DFT results

According to PBEsol0, antifluorite K₂ReCl₆ [Fm-3m] (+3% uniaxial strain parallel to [001]) (remark: not the ground state) has a theoretical E_gap of 3.37 eV.
According to PBEsol+DMFT, TaRh [P4/nmm] has a largest long-lived d-shell local moment in the paramagnetic state of 0.066 μB, a largest instantaneous d-electron local moment of 1.244 μB and a quasiparticle mass renormalisation of 1.071.
According to DFT-PBEsol, tetragonal Zn₂TiO₄ has a theoretical E_gap of 2.31 eV. Experimentally, Zn2TiO4 (cubic inverse spinel, Fd-3m) has an optical gap of 3.56 eV (direct Tauc plot, phase assigned within multiphase powder, diffuse reflectance Tauc plot).
At the r2SCAN+D3(BJ) level, AgC₂Se₂O₆F₆ [P-1] (with the lattice vectors of AgC₂S₂O₆F₆) shows an average DOS within approximately ±0.4 eV of the Fermi level of 0.157 states/eV per atom.
According to DFT-r2SCAN, La₂LuNi₉ [R-3m] has an atomic volume of 14.5 Å3/atom.
At the TASK level, B20 PtAl shows an average DOS within approximately ±0.2 eV of the Fermi level of 0.167 states/eV per atom.
At the DFT-HSE06 level, CuCrO2 [P63/mmc] (spins parallel) shows a magnetization M of 0.75 μB per atom.
According to DFT-PBEsol, ZrTa7C4 [Pm] has an average DOS within approximately ±0.4 eV of the Fermi level of 0.488 states/eV per atom.
According to r2SCAN+rVV10, HfSnPtSe₆ [R3] (remark: doubtful: it includes the strain energy of another functional's geometry) has a heat of formation of -0.75 eV per atom.
According to TM, AuSi2 [I4/mmm] (remark: doubtful: it includes the strain energy of another functional's geometry) has a total-energy difference E − E_Pbca of 328.5 meV per atom.
At the DFT-PBEsol level, Th₂ZrO₆ [P-3m1] shows an effective mass of electrons of 1.53 m_0.
According to DFT-HSE06, KRbU₂O₆ [Fm-3m] (+1% uniaxial strain parallel to [111]) has a theoretical E_gap of 3.40 eV.